DFT results

At the PBEsol on HSE06 geometries level, a Zn-on-In substitution in cubic In<sub>2</sub>O<sub>3</sub> (charge +1, spin 1, on the In site with 6 O at a mean 2.19 Å, about C2 symmetry, nucleus: In with 6 O at 2.15 to 2.26 Å, 2.26 Å from the atom with the most spin, mean of 2 alike) (remark: a lower, rearranged state exists; the isotropic part lacks core polarization) shows an A<sub>iso</sub>(¹¹⁵In) of -36.5 MHz and an anisotropic ¹¹⁵In hyperfine interaction constant b (A∥ = a + 2b) of -0.86 MHz.
According to r2SCAN on HSE06 geometries, a W-on-In substitution adjacent to an In vacancy in ZnGaInO<sub>4</sub> (P2/m, no. 10) (Ga and Zn ordered in rows, charge +1, spin 1/2, on the In site with 6 O at a mean 2.19 Å and the In site with 6 O at a mean 2.19 Å, about C1 symmetry, nucleus: In with 6 O at 2.14 to 2.22 Å, 5.06 Å from the atom with the most spin) (remark: the isotropic part lacks core polarization) has an A<sub>iso</sub>(¹¹⁵In) of -6.20 MHz and an anisotropic ¹¹⁵In hyperfine interaction constant b (A∥ = a + 2b) of 0.30 MHz.